Computed values

Calculations on BaPbTi2O6 (Pmm2) (on the lattice of BaPbZr2O6) with PBEsol+U yield a calculated lowest direct bandgap of 2.288 eV.
With rVV10, we obtain for GeBiSb3Se7 (P3m1) (remark: doubtful: the gap is so narrow that the bands may be crossed or inverted) a calculated lowest direct bandgap of 0.025 eV.